Computed values

MgSnPbAs2 (Cm)
functional: optB88-vdW
theoretical energy gap: 0.00 eV

AgTeF6 (Fm-3m), +2.4% biaxial strain in (111), no Poisson relaxation
functional: DFT-r2SCAN
theoretical energy gap: 0.00 eV

Ag3ZrF7 (Cm)
functional: DFT-HSE06
theoretical energy gap: 3.55 eV

LiTiPdAl (F-43m)
functional: DFT-HSE06
theoretical energy gap: 1.12 eV

SrCaAu2Zn (Imm2)
functional: DFT-HSE06
theoretical energy gap: 0.00 eV

Al4PAsSb2 (Amm2), on the lattice of Ga4PAsSb2
functional: PBEsol+SOC
theoretical energy gap: 0.41 eV

Pb5Se3Te2 (Immm)
functional: DFT-PBEsol
theoretical energy gap: 0.20 eV

Nb6InSn (Pm-3), -2% uniaxial strain along [001]
functional: DFT-HSE06
theoretical energy gap: 0.00 eV